The band of the antisymmetric Sn-O stretch of OH bonded to Sn (one mode per cell) at the reacting site before the step Sn-O-H* + HfCl4 → Sn-O-HfCl3* + HCl (earlier: SnCl4 binds at O-H and loses Cl as HCl, then H2O replaces the grafted group's Cl with OH, releasing HCl (three times)) on α-cristobalite SiO2(101) surface with 4.9 single silanol groups per nm² (1.6 nm² supercell) was studied in rev-vdW-DF2 (remark: not checked against measurements), where its infrared intensity per cell for polarization perpendicular to the surface equals 3.3 km/mol.